Relaxed structures from a DFT study of the reaction GaCl(g) → GaCl* (adsorption of a growth species) on clean InN(000-1)-2×2 with In adatoms

They can include metastable forms and reference structures, such as a clean host or a free molecule. Learned potentials proposed many of the starting structures, and made any amorphous part.

A slab (ClGaH18In51N51), relaxed in r2SCAN+rVV10 with the first 45 atoms held:
122
Lattice="12.2549 0 0 -6.1275 10.6131 0 0 0 27.5" pbc="T T F"
H 3.659 0.852 6
H 9.687 2.743 6
H -1.092 3.481 6
H -2.468 4.389 6
H 3.56 6.281 6
H 5.036 7.019 6
H 3.659 7.927 6
H -2.567 9.818 6
H -1.092 10.556 6
N 4.085 0 6.337
N -2.042 3.538 6.337
N 4.085 7.075 6.337
H 10.213 0 6.707
H 1.021 1.769 6.707
H 7.149 1.769 6.707
H 4.085 3.538 6.707
H 1.021 5.307 6.707
H 7.149 5.307 6.707
H -2.043 7.075 6.707
H -5.106 8.844 6.707
H 1.021 8.844 6.707
In 4.085 0 8.457
In 10.213 0 8.457
In 1.021 1.769 8.457
In 7.149 1.769 8.457
In -2.042 3.538 8.457
In 4.085 3.538 8.457
In 1.021 5.307 8.457
In 7.149 5.307 8.457
In -2.043 7.075 8.457
In 4.085 7.075 8.457
In -5.106 8.844 8.457
In 1.021 8.844 8.457
N 2.042 0 9.145
N 8.17 0 9.145
N -1.021 1.769 9.145
N 5.106 1.769 9.145
N 2.042 3.538 9.145
N 8.17 3.538 9.145
N -1.021 5.307 9.145
N 5.106 5.307 9.145
N -4.085 7.075 9.145
N 2.042 7.075 9.145
N -1.021 8.844 9.145
N 5.106 8.844 9.145
In 2.058 0.011 11.319
In 8.176 0.025 11.291
In 5.098 1.767 11.298
In 11.222 1.779 11.312
In 2.042 3.521 11.299
In 8.187 3.532 11.326
In -1.043 5.289 11.296
In 5.097 5.295 11.301
In -4.066 7.075 11.295
In 2.041 7.064 11.308
In -1.038 8.853 11.302
In 5.11 8.85 11.289
N 1.018 8.856 11.928
N 1.003 1.763 12.013
N 7.126 1.777 12.018
N 4.083 3.526 12.035
N 0.998 5.29 11.973
N 7.144 5.308 11.959
N -2.019 7.07 12.035
N 4.094 7.082 11.975
N -5.102 8.848 11.973
N 4.093 10.608 12.02
N 4.099 0.008 12.055
N -2.032 3.538 12.081
In 0.938 5.247 14.115
In 7.139 5.31 14.102
In 4.119 7.09 14.115
In -5.075 8.843 14.116
In 1.025 8.898 14.053
In 4.126 0.041 14.226
In 0.953 1.756 14.174
In 7.075 1.805 14.179
In 4.067 3.51 14.205
In -1.973 7.049 14.203
In 4.105 10.606 14.18
In -2.027 3.531 14.272
N 2.018 7.063 14.593
N -4.05 7.07 14.749
N 2.056 0.004 14.782
N 8.16 0.035 14.775
N 2.008 3.527 14.82
N 8.149 3.552 14.786
N 5.088 5.316 14.817
N 5.155 8.825 14.919
N -0.964 8.856 14.882
N 11.194 1.727 14.994
N 5.078 1.796 15.115
N -1.016 5.304 15.101
In 1.872 7.015 16.658
In 2.015 0.13 16.914
In 8.119 0.16 16.901
In 8.088 3.623 16.934
In 8.193 6.943 16.881
In 1.895 3.427 16.969
In 5.193 5.338 16.962
In -0.804 8.874 17.025
In 5.314 8.811 17.082
In 11.186 1.695 17.235
In 5.082 1.845 17.419
In -1.076 5.241 17.406
N 1.264 8.847 17.641
N 0.961 1.721 17.722
N 7.135 5.344 17.672
N 3.852 7.122 17.746
N -4.87 8.824 17.686
N 7.21 1.846 17.835
N 3.916 3.779 17.84
N 1.113 5.323 17.769
N -2.049 7.224 17.791
N -2.077 10.496 17.805
N 10.051 3.422 17.865
N 3.925 10.289 17.9
Ga 2.945 8.736 18.631
In -3.06 8.842 18.919
In 2.946 5.441 18.967
In 8.771 2.332 19.59
Cl 2.674 7.55 20.643
